Simulation summary

compound	symmetry	system	functional	remark	result
P42/nmc tetragonal HfO2, Tb on 6.25% of cation sites, compensating O vacancies on 1.56% of O sites	-	stress-free, one quasi-random Hf30Tb2O63 cell	HSE06 on r2SCAN+rVV10 geometries	not checked against measurements; 4f levels left out	highest occupied level relative to that of the polar Pca2_1 phase, aligned at the anions -0.11 eV; ΔE_CBM vs polar Pca21 phase (anion alignment) 1.1 eV
Al1 Ir1(111)	Pm-3m	15.5 Å slab, relaxed in the 1×1 cell, cut between atomic planes 0.86 Å apart, with Al outermost on one side and Ir on the other, on the side cut with Ir outermost, for the Al atom 2.39 Å below the outermost atom	r²SCAN	r2SCAN probably overstates the clean faces' magnetism	vertical shift from the bulk lattice site (positive towards the vacuum) -0.02 angstrom; magnitude of the lateral shift from the unrelaxed bulk position 0.00 angstrom; Bader charge 2.26 e; nearest Al–Ir separation 2.385 angstrom
4H-SiC	-	pair made of Ge substituting for Si and N substituting for C, 4H polytype, charge +1, on the Si site with 4 C at 1.89 to 1.90 Å and the C site with 4 Si at 1.88 to 1.90 Å	r²SCAN	such values missed their lab check	Si 2p ΔBE (initial state, defective minus perfect crystal, 3-atom average at 2.4 Å from the defect center) 1.00 eV; C 1s ΔBE (initial state, defective minus perfect crystal, 3-atom average at 2.4 Å from the defect center) 0.67 eV; C 1s ΔBE (initial state, defective minus perfect crystal, 6-atom average at 3.2 Å from the defect center) 0.50 eV; C 1s ΔBE (initial state, defective minus perfect crystal, 3-atom average at 3.9 Å from the defect center) 0.44 eV
rutile TiO2	P42/mnm	Ga on Ti's site next to interstitial H, charge -1, spin 1/2, about C1 symmetry, nucleus: Ti with 6 O at 1.86 to 2.05 Å, 2.88 Å from the atom with the most spin	r2SCAN on HSE06 geometries	not checked against measurements	⁴⁷Ti quadrupolar coupling constant 21.2 MHz
Mo at the Σ = 9 (114)[1-10] symmetric tilt grain boundary in bcc W	-	substituting for W, 4.69 solute atoms per nm²	PBEsol + Landauer transport	the same calculation in r2SCAN missed its lab check on pure metals' clean boundaries; may not be converged	solute-induced increase in specific grain boundary resistance 0.040 fΩ m²; resistance–area product (RA) 1.26 fΩ m²; mean electron reflection probability 54.6 %; areal Landauer conductance 0.4325 ×10¹⁵ S/m²
gaseous WF6(thf)	-	name: hexafluoro(tetrahydrofuran)tungsten	ωB97X-D3(BJ)	-	Hirshfeld charge on W 0.93 e; net charge on each F atom from Hirshfeld population analysis -0.20 e; Hirshfeld charge of the coordinated thf 0.26 e
In1 P1	F-43m	interstitial H atom at a coherent twin interface on the (111) plane, a rotation twin, charge +1, relative to its lowest site in the bulk on the polar fault's lower-energy side	r2SCAN (VASP)	not checked against measurements; a relaxation didn't converge; uncertain by about 0.005 eV from the potential step across the fault	site energy at 0.2 Å from the fault center toward the cation face, next to 1 P -0.014 eV; site energy at 1.6 Å from the fault center toward the cation face, next to 1 P 0.015 eV; relative energy of the site coordinated by 1 P, 1.8 Å from the fault centre towards the anion-terminated face 0.013 eV; relative energy of the site coordinated by 1 P, 2.7 Å from the fault centre towards the anion-terminated face 0.261 eV; relative energy of the site coordinated by 1 P, 3.2 Å from the fault centre towards the anion-terminated face 0.028 eV; site energy at 3.6 Å from the fault center toward the cation face, next to 1 P -0.033 eV
amorphous InGaZnO4 with 6.9 OH per nm²	-	band of the Ga-O stretch of OH bonded to Ga (one mode per cell) at the reacting site after the step O-SiH2(NEt2)* + H2O → O-SiH2(OH)* + HNEt2 (earlier: SiH2(NEt2)2 binds at O-H and loses NEt2 as HNEt2), 1.2 nm² cell	PBEsol	not checked against measurements; one small patch, and a learned potential made the glass; the product may have lower forms; rough, from few k-points	infrared band strength per cell, summed over the two in-plane axes 63 km/mol